Computed values

With r²SCAN+rVV10, we obtain for Ir2B (space group Pmmn) (ISPIN = 1) a cell volume per atom of 12.3 Å3/atom. With r2SCAN, we obtain for a (1 0 0)-oriented surface of Co8Cu9Se16 (space group I-42m) a surface energy of 0.46 J/m². Calculations on a (1 1 0)-oriented surface of PtFe3MnB4 (space group P42mc) with r2SCAN yield a surface energy of 2.04 J/m². Calculations on BiPt2Sc5 (space group I4/mcm) with the RPA on formation and cohesion (on r²SCAN's orbitals) yield a random-phase-approximation (RPA) formation energy of -0.90 eV atom⁻¹ and a RPA atomization energy per atom of 5.07 eV atom⁻¹. Calculations on Be2Zr2SiB (space group P-62m) with r2SCAN yield a density of 5.04 g cm⁻³, an atomization energy per atom of 5.67 eV atom⁻¹ and a N(E_F) of 0.29 per eV per atom. Calculations on Mn4Sm2Ba2O11 (space group Ibam) with HSE06 (remark: 4f levels left out) yield a calculated bandgap energy of 2.85 eV. With r²SCAN+rVV10, we obtain for MoTcBr7 (space group P-1) a ΔE_f of -0.60 eV atom⁻¹. With r²SCAN+rVV10, we obtain for a (10-12)-oriented surface of Sn4GaSb (space group P63mc) a surface energy of 0.75 J/m².